Computed values

## Hf2CSb in R-3m, P substituting for C, 1 in 7
BEEF-vdW results
electronic density of states near the Fermi level (within about 0.4 eV): 0.529 states/eV per atom

## ZrI₂, neutral iodine vacancy (V_I) (site 1 of 2) in a sheet, supercell size: 36 atoms
r2SCAN results
total magnetization of the cell: 1 μ_B
highest spin moment of any atom: 0.448 μ_B

## tetragonal Co₃NiSi₈ in P4/mmm, aluminum-for-cobalt substitution (Al_Co) (site 1 of 2), 1 of 12 replaced
r2SCAN results
length of lattice vector a: 3.786 Å
c-axis length: 10.73 Å
average nearest-neighbor distance at the 8-coordinate dopant site: 2.487 Å
lattice volume change on a per-atom basis: 1.910 %

## tetragonal ThAsS (1 0 1) in P4/nmm, 10.7 Å thick film
SG4 results
remark: doubtful: it includes the strain energy of another functional's geometry
surface energy: 1.01 J/m^2

## monoclinic SrMg₂I₆ in C2/m, free-standing 2D crystal, 1L
HSE06+D3 results
mean NN distance: 2.964 Å
thickness between the outermost atoms: 3.611 Å
length of lattice vector a: 4.325 Å
lattice parameter b: 22.90 Å

## tetragonal Pt₂AuCu₅ in I4/mmm
PET-OMAD-S (machine-learned potential) results
formation enthalpy: -0.10 eV/atom

## trigonal Y₃RhAl₃Sn₂ in P31m
r2SCAN results
electronic density of states near the Fermi level (within about 0.4 eV): 0.326 states/eV per atom

## trigonal In₃Al₃P₄As₂ in P3m1, neutral indium vacancy (V_In) (site 1 of 3), 36-atom supercell, referenced to the pure elements
LDA results
remark: doubtful: it includes the strain energy of another functional's geometry
formation energy E_f: 4.27 eV

## monoclinic Bi₂Sb₂SeTe₅ in P2/m
rev-vdW-DF2 results
remark: doubtful
extinction coefficient κ (λ = 589 nm): 6.169

## monoclinic Sc₃TaNb₂C₆ in C2/m, neutral carbon vacancy (V_C) (site 2 of 2), 36-atom supercell, referenced to the pure elements
LDA results
remark: doubtful: it includes the strain energy of another functional's geometry
formation energy E_f: 0.83 eV

## tetragonal AuCu in I4₁/amd
PET-OMAD-S (machine-learned potential) results
formation enthalpy: -0.04 eV/atom
expt.: AuCu (phase not stated): formation enthalpy -4.46 kcal/mol (298.15 K)

## rhombohedral Zr₂PdAl₃ in R3̄m, niobium-for-zirconium substitution (Nb_Zr), 1 of 8 replaced
LDA results
electronic density of states near the Fermi level (within about 0.4 eV): 0.841 states/eV per atom

## monoclinic Pb₄Bi₂IBr in P2/m
r2SCAN results
calculated band gap Eg: 0.00 eV

## tetragonal Mg₃BN₃ in P4/mmm, germanium-for-boron substitution (Ge_B), 1 of 8 replaced
PBEsol results
highest spin moment of any atom: 0.132 μ_B

## Fe4Co6AlGa in C2/m
r2SCAN results
ρ: 8.157 g/cc
mean NN distance: 2.434 Å
length of lattice vector a: 8.011 Å
lattice parameter b: 5.692 Å
c-axis length: 6.339 Å
interaxial angle β in the conventional cell: 108.4 degrees

## beta-Sr₂SiO₄, germanium-for-oxygen substitution (Ge_O) (site 3 of 4), 1 of 16 replaced
PBEsol results
calculated largest Eg near the Fermi energy: 1.371 eV
calculated HOMO-LUMO gap: 1.371 eV